First-principles data

Sm2NiMnO6 (P21/c) by r²SCAN+U shifted to the HSE06 gap -> refractive index at long wavelengths 2.32, electronic permittivity 5.39, refractive index at 589 nm 2.45, birefringence at long wavelengths 0.034, birefringence at 589 nm 0.043, Abbe number 11
YTaO2(TeO3)2 (Cmce) by r²SCAN shifted to the HSE06 gap -> refractive index at long wavelengths 2.08, electronic permittivity 4.33, refractive index at 589 nm 2.13, birefringence at long wavelengths 0.123, birefringence at 589 nm 0.138, Abbe number 29
CuNi2SbO6 (R3) by r²SCAN+U shifted to the HSE06 gap -> refractive index at long wavelengths 2.79, electronic permittivity 7.78, refractive index at 589 nm 2.19, birefringence at long wavelengths 0.069, birefringence at 589 nm 0.050, onset of direct absorption at 1 per μm 1.64 eV
ScZr2Al2 (P4/mbm) by r2SCAN -> mean interband ε2 from 800 to 2500 nm 28
Ba5Si2N6 (C2/m) by r2SCAN -> nearest neighbours (Si–N) 1.75 Å, nearest neighbours (Ba–N) 2.63 Å
La2Pd3AgSi4 (P-4m2) by r2SCAN -> width of hyperbolic range 0.00 eV, mean interband ε2 from 800 to 2500 nm 27
FeCoGa2 (P4/mmm) by r2SCAN -> mean Bader basin volume (Fe) 11.7 Å³, mean Bader basin volume (Co) 12.2 Å³, mean Bader basin volume (Ga) 12.2 Å³
La3Sb3N (C2/m), 121Sb Mössbauer effect by r²SCAN+rVV10 -> mean isomer shift against InSb -0.20 mm/s